DFT-PBEsol predicts that Zr6C2N (P42/mnm) has a near-Fermi-level density of states (DOS, window half-width ≈ 0.4 eV) of 0.633 states/eV per atom, a polycrystalline shear modulus in the Voigt-Reuss-Hill approximation of 90.42 GPa, an aggregate Young's modulus Y (VRH) of 230.8 GPa, a single-crystal elastic constant C11 of 255.7 GPa, a single-crystal elastic constant C12 of 156.8 GPa and a single-crystal elastic constant C13 of 100.9 GPa.

BEEF-vdW gives Bi substituting for Sb (9-fold site) in Pd2Sb (Cc) (1 in 12) a near-Fermi-level density of states (DOS, window half-width ≈ 0.4 eV) of 0.318 states/eV per atom.

DFT (LDA) predicts that bromine substituting for sulfur (BrS) (next to 1 Ag, 2 In and 1 Sn) in silver indium tin sulfide (AgIn$_3$Sn$_2$S$_8$) (R3m) (site fraction 1/16) has a near-Fermi-level density of states (DOS, window half-width ≈ 0.4 eV) of 0.087 states/eV per atom.

OFR2 gives Y3GaO (Pm-3m) a near-Fermi-level density of states (DOS, window half-width ≈ 0.4 eV) of 0.601 states/eV per atom.

optB86b-vdW gives a neutral Al vacancy (site 3 of 6) in Ti4NiAgAl6 (Imm2) (24-atom cell) a near-Fermi-level density of states (DOS, window half-width ≈ 0.4 eV) of 0.822 states/eV per atom.

DFT-HSE06 gives omega-phase Ti a near-Fermi-level density of states (DOS, window half-width ≈ 0.4 eV) of 0.639 states/eV per atom.

DFT-r2SCAN gives La$_2$Rh$_3$Zn intermetallic (R$\bar{3}$m) a near-Fermi-level density of states (DOS, window half-width ≈ 0.4 eV) of 0.441 states/eV per atom.

r²SCAN+D3(BJ) gives KRuOCl4 (C2/m) a near-Fermi-level density of states (DOS, window half-width ≈ 0.4 eV) of 0.514 states/eV per atom, a spin polarisation in the vicinity of the Fermi level of -43.02 % and a maximum atom-resolved spin moment of 0.589 μB.

HISS predicts that lanthanum substituting for barium (LaBa) in barium yttrium boride (BaYB$_{12}$) (Fm$\bar{3}$m) (site fraction 1/4) has a near-Fermi-level density of states (DOS, window half-width ≈ 0.4 eV) of 0.079 states/eV per atom.

rVV10 predicts that S substituting for Br in VBr2I (Cmcm) (1 in 16) has a near-Fermi-level density of states (DOS, window half-width ≈ 0.4 eV) of 0.601 states/eV per atom, a spin polarisation in the vicinity of the Fermi level of 91.94 %, a total magnetization of the cell of 15 μB and a maximum atom-resolved spin moment of 1.884 μB.

DFT-HSE06 predicts that Al substituting for Ga in Mo2Ga2C (P63/mmc) (1 in 16) has a near-Fermi-level density of states (DOS, window half-width ≈ 0.4 eV) of 0.316 states/eV per atom.

rev-vdW-DF2 predicts that Mg substituting for Bi (8-fold site) in CaRhBi2 (P4/nmm) (1 in 16) has a near-Fermi-level density of states (DOS, window half-width ≈ 0.4 eV) of 0.588 states/eV per atom.

r²SCAN+rVV10 gives cobalt substituting for aluminum (CoAl) in CaF2-type PtAl$_2$ (site fraction 1/16) a near-Fermi-level density of states (DOS, window half-width ≈ 0.4 eV) of 0.409 states/eV per atom, a spin polarisation in the vicinity of the Fermi level of -7.60 %, a total magnetization of the cell of 1.851 μB and a maximum atom-resolved spin moment of 2.024 μB.

optPBE-vdW predicts that lithium substituting for platinum (LiPt) in fct CoPt (site fraction 1/16) has a near-Fermi-level density of states (DOS, window half-width ≈ 0.4 eV) of 1.255 states/eV per atom, a spin polarisation in the vicinity of the Fermi level of -61.12 %, a total magnetization of the cell of 35.05 μB and a maximum atom-resolved spin moment of 1.860 μB.

DFT-HSE06 predicts that copper substituting for germanium (CuGe) in L12 Ni$_3$Ge (Pm$\bar{3}$m) (site fraction 1/8) has a near-Fermi-level density of states (DOS, window half-width ≈ 0.4 eV) of 0.227 states/eV per atom, a spin polarisation in the vicinity of the Fermi level of 36.83 %, a total magnetization of the cell of 11.09 μB and a maximum atom-resolved spin moment of 0.657 μB.

r²SCAN+SOC predicts that arsenic substituting for selenium (AsSe) (next to 1 Ta and 2 W) in a sheet of TaWS$_2$Se$_2$ (site fraction 1/12) has a near-Fermi-level density of states (DOS, window half-width ≈ 0.4 eV) of 0.409 states/eV per atom.